Compound  Symmetry  System  Method  Remark  Result  experiment
tin(IV) oxide  P-3m1  -  r2SCAN+D3(BJ)  -  a 3.196 Å; lattice parameter c 4.506 Å; density ρ 6.281 g/cm³; average distance from each atom to its closest neighbor 2.094 Å; avg. interlayer spacing 4.506 Å  SnO2 (cassiterite, P42/mnm): density = 6.993 g/cm³
Sc4Ge2Sb  I-42d  -  r2SCAN+SOC  -  DOS within ~0.4 eV of EF 0.736 states/eV per atom  -
AlAu2Pd2(110) slab  I4/mmm  8.2 Å thick  r2SCAN+SOC  -  E_vac − EF 4.9 eV  -
In4Rh2IrBa  R-3m  -  r²SCAN  -  a 4.509 Å; lattice parameter c 30.85 Å; density ρ 9.123 g/cm³; average distance from each atom to its closest neighbor 2.844 Å; shortest interatomic contact 2.728 Å  -
BaSi2  P4332  Tl substituting for Si, 1 in 32  PBEsol  doubtful  substitution energy 0.9 eV  -
Co4ZnMgS8  F-43m  v(S)[0] center (next to 3 Co and 1 Mg), 28-atom cell, chemical potentials of the pure elements  LDA  doubtful: it includes the strain energy of another functional's geometry  formation energy E_f 2.8 eV  -
ZnPt2Ge2  P-3m1  -  PET-OMAD-S (machine-learned potential)  -  elastic stiffness coefficient c44 37.08 GPa; VRH Poisson's ratio 0.386; polycrystalline longitudinal elastic wave velocity vl 3.841 km/s; transverse acoustic velocity vT in polycrystalline form 1.655 km/s; Debye temperature (elastic) 218.2 K  -
CaZnAsH  R-3m  (11-20) surface, 10.2 Å film  LDA  -  E_vac − E_VBM 4.2 eV  -
Al2In2NPAs2  Pmm2  -  HSE06  doubtful: it includes the strain energy of another functional's geometry  ΔE_mix vs. Pmm2 In4NPAs2 and Pmm2 Al4NPAs2 45.50 meV/atom  -
ZnNiHfMg  F-43m  -  HSE06  -  DOS within ~0.2 eV of EF 0.408 states/eV per atom; mean Fermi speed 5.148 10⁵ m/s  -
ZnSc3N2  P63/mmc  Co(Zn) center, 1 of 8 replaced  PBEsol  doubtful  net spin magnetisation per cell 1.151 Bohr magnetons; highest spin moment of any atom 1.138 Bohr magnetons  -
Ga4Cu3PdY2  C222  Si(Ga) center (site 3 of 3), 1 of 12 replaced  r2SCAN+D3(BJ)-ATM+SOC  doubtful: it includes the strain energy of another functional's geometry  substitution energy -0.5 eV  -
Sn3In7  P63mc  Ga(In) center (6-fold site), 1 of 28 replaced  PBEsol  -  substitution energy -0.1 eV  -
Bi4PtNiRu2Ti4  I-4  -  MACE-MPA-0 (machine-learned potential)  -  transverse acoustic velocity vT in polycrystalline form 1.650 km/s; Debye temperature (elastic) 203.5 K  -
Ag2PdCr  P4/mmm  -  r²SCAN  -  bulk modulus 118 GPa  -
TaNi2P2  -  (11-20) film, about 15 Å thick (on the ordered crystal's own axes), with Pt for the outermost Ni  LDA  -  E_vac − EF 5.2 eV  -
TiCrAl6  P4/mmm  -  r²SCAN  -  DOS within ~0.4 eV of EF 0.343 states/eV per atom; spin polarisation of the electronic states near the Fermi level -21.57 %; highest spin moment of any atom 2.745 Bohr magnetons  -
MoSSe  Pnnm  two-dimensional crystal, 1 monolayer  HISS+SOC  -  calculated minimum direct band gap 2.030 eV; harmonic mean of the directional hole effective masses 0.429 m0  -
D022 InPd3  -  Y(In) center, doped with 12.5% yttrium  HSE12s  -  DOS within ~0.4 eV of EF 0.267 states/eV per atom  -
NiFeHfSi2(100) slab  I-4m2  5.5 Å thick  PBEsol  -  average distance from each atom to its closest neighbor 2.318 Å; geometric slab thickness excluding atomic radii 4.106 Å; shortest interatomic contact 2.172 Å  -
magnesium orthogermanate  Fd-3m  -  LDA  -  calculated largest eigenvalue gap in the neighborhood of the Fermi level 3.240 eV; calculated highest occupied to lowest unoccupied eigenvalue gap 3.240 eV  Mg2GeO4 (spinel, Fd-3m): optical gap = 5.1 eV (film, spectroscopic ellipsometry)
Hf5N4(100) slab  I4/m  10.6 Å thick  HSE06  doubtful: it includes the strain energy of another functional's geometry  surface energy 2.2 J m-2  -
Cu2BaTe2(010) slab  Pnma  4.4 Å thick  r²SCAN  -  calculated minimum direct band gap 1.493 eV  -
Ta2NbCN2  P3m1  (11-20) surface, 5.9 Å film  HSE06  -  calculated electronic band gap 0.0 eV  -